Calculations on half-Heusler ZrCoSb [No. 216] with Boltzmann equation in r2SCAN yield a wave-like tunneling fraction of the lattice thermal conductivity at 300 K from the Boltzmann transport equation with r2SCAN of 0.47 %, a ratio of largest to smallest principal lattice thermal conductivity at 300 K from the phonon Boltzmann equation at the r²SCAN level of 1.00, a lattice thermal conductivity along the least conductive direction at 300 K (BTE, r2SCAN) of 25.85 W/m·K, a mean relative phonon linewidth at 300 K (BTE, r2SCAN) of 0.44 % and a lattice thermal conductivity (κ$_{xx}$ + κ$_{yy}$ + κ$_{zz}$)/3 at 300 K (r2SCAN, BTE) of 25.85 W/m·K. In the lab, it shows a thermal conductivity of 21 W/(m K) (half-Heusler, 298 K).

With Boltzmann equation in r2SCAN, we obtain for Mg1 Rb2 Te2 [No. 72] a wave-like tunneling fraction of the lattice thermal conductivity at 300 K from the Boltzmann transport equation with r2SCAN of 12.50 %, a ratio of largest to smallest principal lattice thermal conductivity at 300 K from the phonon Boltzmann equation at the r²SCAN level of 2.09, a lattice thermal conductivity along the least conductive direction at 300 K (BTE, r2SCAN) of 0.49 W/m·K, a mean relative phonon linewidth at 300 K (BTE, r2SCAN) of 3.32 % and an average lattice thermal conductivity at 300 K (r2SCAN) of 0.701 W/m·K.

Calculations on Mg4 Se1 Te3 [No. 115] with Boltzmann equation in r2SCAN+rVV10 yield a wave-like tunneling fraction of the lattice thermal conductivity at 300 K from the Boltzmann transport equation with r2SCAN of 0.70 %, a ratio of largest to smallest principal lattice thermal conductivity at 300 K from the phonon Boltzmann equation at the r²SCAN level of 1.26, a lattice thermal conductivity along the least conductive direction at 300 K (BTE, r2SCAN) of 8.45 W/m·K, a mean relative phonon linewidth at 300 K (BTE, r2SCAN) of 0.78 %, a lattice thermal conductivity (κ$_{xx}$ + κ$_{yy}$ + κ$_{zz}$)/3 at 300 K (r2SCAN, BTE) of 9.93 W/m·K and a direction-averaged lattice thermal conductivity κ$_L$ for 20 nm grains at 300 K from dispersion-corrected r2SCAN of 2.36 W/m·K.

Calculations on chalcopyrite AgAlTe$_2$ with Boltzmann equation in r2SCAN yield a wave-like tunneling fraction of the lattice thermal conductivity at 300 K from the Boltzmann transport equation with r2SCAN of 5.00 %, a ratio of largest to smallest principal lattice thermal conductivity at 300 K from the phonon Boltzmann equation at the r²SCAN level of 1.04, a lattice thermal conductivity along the least conductive direction at 300 K (BTE, r2SCAN) of 1.58 W/m·K, a mean relative phonon linewidth at 300 K (BTE, r2SCAN) of 2.60 % and an average lattice thermal conductivity at 300 K (r2SCAN) of 1.6 W/m·K.

With Boltzmann equation in r2SCAN, we obtain for Ca2 Hf7 O16 [No. 148] a wave-like tunneling fraction of the lattice thermal conductivity at 300 K from the Boltzmann transport equation with r2SCAN of 13.35 %, a ratio of largest to smallest principal lattice thermal conductivity at 300 K from the phonon Boltzmann equation at the r²SCAN level of 1.01, a lattice thermal conductivity along the least conductive direction at 300 K (BTE, r2SCAN) of 4.72 W/m·K, a mean relative phonon linewidth at 300 K (BTE, r2SCAN) of 2.68 %, a lattice thermal conductivity (κ$_{xx}$ + κ$_{yy}$ + κ$_{zz}$)/3 at 300 K (r2SCAN, BTE) of 4.73 W/m·K and a direction-averaged κ$_L$ (r2SCAN, 300 K, 20 nm grains) of 2.12 W/m·K.

Calculations on Ac6 Np1 O12 [No. 148] with Boltzmann equation in r2SCAN yield a wave-like tunneling fraction of the lattice thermal conductivity at 300 K from the Boltzmann transport equation with r2SCAN of 7.75 % and a mean relative phonon linewidth at 300 K (BTE, r2SCAN) of 2.08 %.

Calculations on Ba1 Ga4 O7 [No. 15] with Boltzmann equation in r2SCAN yield a wave-like tunneling fraction of the lattice thermal conductivity at 300 K from the Boltzmann transport equation with r2SCAN of 8.28 %, a ratio of largest to smallest principal lattice thermal conductivity at 300 K from the phonon Boltzmann equation at the r²SCAN level of 1.68, a lattice thermal conductivity along the least conductive direction at 300 K (BTE, r2SCAN) of 3.70 W/m·K, a mean relative phonon linewidth at 300 K (BTE, r2SCAN) of 1.89 % and an average lattice thermal conductivity at 300 K (r2SCAN) of 4.65 W/m·K.

Calculations on MgHg4Te5 [I-4m2] with Boltzmann equation in r2SCAN yield a wave-like tunneling fraction of the lattice thermal conductivity at 300 K from the Boltzmann transport equation with r2SCAN of 11.50 % and a mean phonon Γ/ω (r2SCAN, 300 K) of 7.0 %.

Calculations on Ag2 In2 S3 Te1 [No. 5] with Boltzmann equation in r2SCAN+rVV10 yield a wave-like tunneling fraction of the lattice thermal conductivity at 300 K from the Boltzmann transport equation with r2SCAN of 17.84 %, a ratio of largest to smallest principal lattice thermal conductivity at 300 K from the phonon Boltzmann equation at the r²SCAN level of 1.44, a lattice thermal conductivity along the least conductive direction at 300 K (BTE, r2SCAN) of 0.50 W/m·K, a mean relative phonon linewidth at 300 K (BTE, r2SCAN) of 4.95 % and a lattice thermal conductivity (κ$_{xx}$ + κ$_{yy}$ + κ$_{zz}$)/3 at 300 K (r2SCAN, BTE) of 0.59 W/m·K.

Calculations on Be1 Cd1 S2 [No. 33] with Boltzmann equation in r2SCAN yield a wave-like tunneling fraction of the lattice thermal conductivity at 300 K from the Boltzmann transport equation with r2SCAN of 1.97 %, a κ$_{ph}$ anisotropy (most conductive over least conductive direction) at T = 300 K in r2SCAN of 1.2, a minimum over directions of the r2SCAN lattice thermal conductivity (LTC) at 300 K of 6.98 W/m·K, a mean phonon Γ/ω (r2SCAN, 300 K) of 1.2 % and a lattice thermal conductivity (κ$_{xx}$ + κ$_{yy}$ + κ$_{zz}$)/3 at 300 K (r2SCAN, BTE) of 7.67 W/m·K.

Calculations on In2 O7 Ti2 [No. 12] with Boltzmann equation in r2SCAN yield a wave-like tunneling fraction of the lattice thermal conductivity at 300 K from the Boltzmann transport equation with r2SCAN of 6.46 %, a κ$_{ph}$ anisotropy (most conductive over least conductive direction) at T = 300 K in r2SCAN of 1.11, a minimum over directions of the r2SCAN lattice thermal conductivity (LTC) at 300 K of 5.87 W/m·K, a mean phonon Γ/ω (r2SCAN, 300 K) of 3.2 % and a lattice thermal conductivity (κ$_{xx}$ + κ$_{yy}$ + κ$_{zz}$)/3 at 300 K (r2SCAN, BTE) of 6.17 W/m·K.

With Boltzmann equation in r2SCAN, we obtain for Cs4 Fe1 Ga3 S8 [No. 1] a wave-like tunneling fraction of the lattice thermal conductivity at 300 K from the Boltzmann transport equation with r2SCAN of 10.00 % and a mean relative phonon linewidth at 300 K (BTE, r2SCAN) of 4.50 %.

With Boltzmann equation in r2SCAN, we obtain for Al1 Ga1 O2 [No. 166] a wave-like tunneling fraction of the lattice thermal conductivity at 300 K from the Boltzmann transport equation with r2SCAN of 0.40 % and a mean relative phonon linewidth at 300 K (BTE, r2SCAN) of 1.09 %.

With Boltzmann equation in r2SCAN, we obtain for wurtz-stannite Cu$_2$CdSiS$_4$ a wave-like tunneling fraction of the lattice thermal conductivity at 300 K from the Boltzmann transport equation with r2SCAN of 3.34 %, a ratio of largest to smallest principal lattice thermal conductivity at 300 K from the phonon Boltzmann equation at the r²SCAN level of 1.30, a minimum over directions of the r2SCAN lattice thermal conductivity (LTC) at 300 K of 3.34 W/m·K, a mean relative phonon linewidth at 300 K (BTE, r2SCAN) of 2.96 % and a lattice thermal conductivity (κ$_{xx}$ + κ$_{yy}$ + κ$_{zz}$)/3 at 300 K (r2SCAN, BTE) of 4.00 W/m·K.

Calculations on Cu2Al2TeSe3 [C2] with Boltzmann equation in r2SCAN yield a wave-like tunneling fraction of the lattice thermal conductivity at 300 K from the Boltzmann transport equation with r2SCAN of 1.62 %, a ratio of largest to smallest principal lattice thermal conductivity at 300 K from the phonon Boltzmann equation at the r²SCAN level of 1.12, a lattice thermal conductivity along the least conductive direction at 300 K (BTE, r2SCAN) of 5.44 W/m·K, a mean relative phonon linewidth at 300 K (BTE, r2SCAN) of 1.80 % and a lattice thermal conductivity (κ$_{xx}$ + κ$_{yy}$ + κ$_{zz}$)/3 at 300 K (r2SCAN, BTE) of 5.75 W/m·K.

Calculations on Al1 C1 O1 Sc1 [No. 186] with Boltzmann equation in r2SCAN yield a wave-like tunneling fraction of the lattice thermal conductivity at 300 K from the Boltzmann transport equation with r2SCAN of 1.00 %, a ratio of largest to smallest principal lattice thermal conductivity at 300 K from the phonon Boltzmann equation at the r²SCAN level of 1.17, a lattice thermal conductivity along the least conductive direction at 300 K (BTE, r2SCAN) of 23.81 W/m·K, a mean relative phonon linewidth at 300 K (BTE, r2SCAN) of 0.90 %, a lattice thermal conductivity (κ$_{xx}$ + κ$_{yy}$ + κ$_{zz}$)/3 at 300 K (r2SCAN, BTE) of 26.43 W/m·K and a direction-averaged κ$_L$ (r2SCAN, 300 K, 20 nm grains) of 8.6 W/m·K.